Calculated properties

Zr2Ti (space group Pnma) by r²SCAN => electrons per atom (filled shells, Zr 4d) 3.1, band centre from the Fermi level (filled shells, Zr 4d) -1.63 eV, electrons per atom (filled shells, Ti 3d) 2.9, band centre from the Fermi level (filled shells, Ti 3d) -1.27 eV